Calculated properties

Within PBEsol+D3, MgZnCd₂O₄ [#38] (remark: doubtful: it includes the strain energy of another functional's geometry) is found to have an energy of mixing from MgZn3O4 and MgCd3O4 in the Amm2 structure of 4.032 meV/atom.